At the r2SCAN+rVV10 level, C9H10Br3NO [P-1] shows a m*_DOS (electrons) of 3.1 m_e, a 300 K effective density of conduction-band states NC of 1.4e+20 cm^-3, an energy separation between the two lowest conduction bands of 0.16 eV, a hole effective mass mh* of 8.8 m_e, a m*_DOS,h of 6.9 m_e and an effective density of states in the valence band at 300 K of 4.5e+20 cm^-3.
At the HSE06 level, C14H26Cu2N4O10 [P-1] shows a maximum absolute site-projected moment within Cu spheres of 0.74 μ_B.
According to r2SCAN, Li2PbP2O7 [R32] has a convex hull distance ΔE_hull of 60 meV per atom, a cohesive energy per atom of 5.02 eV atom⁻¹, a ρ of 3.78 g cm⁻³ and an E_form (SOC) of -2.268 eV atom⁻¹.
According to r2SCAN, Au4SiBi [Cmcm] has a number of 6p electrons per bismuth atom in filled states of 3.1 and a DOS-weighted average of E − EF over occupied Bi 6p states of -3.36 eV.
At the r2SCAN level, LaMgNi2P2 [P-3m1] shows an elastic shear modulus of 54.9 GPa, a tensile modulus of 142 GPa, a Poisson coefficient of 0.29, a ρ of 5.93 g cm⁻³, a bulk modulus under hydrostatic loading of 105 GPa and a universal elastic anisotropy index of 2.1.
At the r2SCAN level, HfZrRh [P4/nmm] shows a shortest Hf–Rh bond length of 2.83 Å and a shortest Zr–Rh bond length of 2.85 Å.
At the r2SCAN level, PrMg12 [I4/mmm] shows a Drude plasma frequency of 4.23 eV, a square root of the mean-square Fermi velocity of 7.00 ×10⁵ m/s, a ρ0 × λ of 20.8 ×10⁻¹⁶ Ω m², a lowest plasma frequency ωp of 3.50 eV, a largest principal plasma frequency of 5.39 eV and a figure of merit ρλ along the optimal transport axis of 13.8 ×10⁻¹⁶ Ω m².
According to r2SCAN, Sc3FeGa3Sn2 [P-62m] has a DOS(EF) of 0.14 per eV per atom.
At the r2SCAN+rVV10 shifted to the HSE06 gap level, NaOH·4H2O [P212121] shows a refractive index na at 589 nm of 1.46, a refractive index along the b axis at 589 nm of 1.42 and a refractive index n in the crystallographic c direction at λ = 589 nm of 1.46.
At the r2SCAN+rVV10 level, C11H11N3O7 [P-1] shows a convex hull distance ΔE_hull of 204 meV per atom, a cohesive energy per atom of 5.01 eV atom⁻¹ and a ρ of 1.64 g cm⁻³.
At the r2SCAN level, ZnZr(SO4)3 [R3c] shows a convex hull distance ΔE_hull of 0.0 meV per atom, a cohesive energy per atom of 4.83 eV atom⁻¹ and a ρ of 2.97 g cm⁻³.
At the r2SCAN+U level, Ca5Mn4O9 [Cm] shows a 44 component of the elastic stiffness tensor in Voigt notation of 59.8 GPa, a 55 component of the elastic stiffness tensor in Voigt notation of 65.7 GPa, a 66 component of the elastic stiffness tensor in Voigt notation of 75.2 GPa, a 15 component of the elastic stiffness tensor in Voigt notation of -8.9 GPa, a 25 component of the elastic stiffness tensor in Voigt notation of 13.5 GPa and a 35 component of the elastic stiffness tensor in Voigt notation of -4.2 GPa.
At the r2SCAN shifted to the HSE06 gap level, gadolinium metaborate (GdB3O6) [C2/c] shows a long-wavelength limit of the optical refractive index n∞ of 1.69, an optical dielectric constant of 2.85, a n at 589 nm of 1.70, an optical birefringence (λ → ∞) of 0.062, a Δn(589 nm) of 0.064 and an Abbe number (νd) of 94.
According to HSE06, Ca2ZnSn [Fm-3m] has a computed electronic band gap Eg with SOC included of 0.00 eV.
According to r2SCAN, Ru6Cu3Sb8 [P-3m1] has a number of 4d electrons per ruthenium atom in filled states of 7.6, a DOS-weighted average of E − EF over occupied Ru 4d states of -2.67 eV, a number of 3d electrons per copper atom in filled states of 9.7, a DOS-weighted average of E − EF over occupied Cu 3d states of -3.21 eV, a number of 5s electrons per antimony atom in filled states of 1.6 and a DOS-weighted average of E − EF over occupied Sb 5s states of -10.07 eV.
According to r2SCAN, Mg3Ni2Cu [Cmmm] has an optical absorption per unit volume of a small spherical particle in water between 400 and 700 nm of 17 μm²/μm³ and an optical absorption per unit volume of a small spherical particle in water between 700 and 1350 nm of 5.1 μm²/μm³.
At the r2SCAN level, Y3Ir2Ga9 [Immm] shows a computed E_gap of 0.00 eV.
According to r2SCAN+U+rVV10, MgMn5FeO12 [P1] has an electron effective mass at 4° from the normal to the ac plane of 1.3 m_e, an effective electron mass at 5° to the a direction of 1.7 m_e and an effective mass of electrons at an angle of 5° to the normal of the ab plane of 2.9 m_e.
According to r2SCAN+rVV10, C7H6N4 [P21/c] has a shortest C–H bond length of 1.08 Å, a shortest N–N bond length of 1.29 Å, a shortest C–N bond length of 1.32 Å and a shortest C–C bond length of 1.39 Å.
According to r2SCAN, CuGeSbO5 [C2/c] has a total magnetic moment per atom of 0.00 μB/atom.
At the r2SCAN level, CaCu2S2 [I41/amd] shows a hole effective mass in the ab plane of 0.65 m_e and an effective mass of holes in the c direction of 4.2 m_e.
At the r2SCAN level, BaSrGe [P4/nmm] shows a heat of formation of -0.63 eV atom⁻¹.
According to r2SCAN+rVV10, Ba2AuO2Br [R-3m] has a 11 component of the elastic stiffness tensor in Voigt notation of 72.3 GPa, a 12 component of the elastic stiffness tensor in Voigt notation of 43.0 GPa, a 13 component of the elastic stiffness tensor in Voigt notation of 32.9 GPa, a 33 component of the elastic stiffness tensor in Voigt notation of 67.6 GPa, a 44 component of the elastic stiffness tensor in Voigt notation of 12.6 GPa and a 14 component of the elastic stiffness tensor in Voigt notation of 4.5 GPa.
According to r2SCAN, Ti6InSb [Pm-3] has a mean Bader atomic volume of titanium of 14.9 Å³, a mean Bader atomic volume of indium of 27.2 Å³ and a mean Bader atomic volume of antimony of 29.7 Å³.